First-principles data

Within LDA, MgCd7Te8 [Fmm2] is found to have a theoretical widest gap near the Fermi level of 0.645 eV and a theoretical gap between filled and empty levels of 0.645 eV. ordered PbS0.6Te0.4 [R-3m, no. 166] was studied in rSCAN (remark: doubtful: it includes the strain energy of another functional's geometry), where its energy of formation equals -0.6 eV per atom.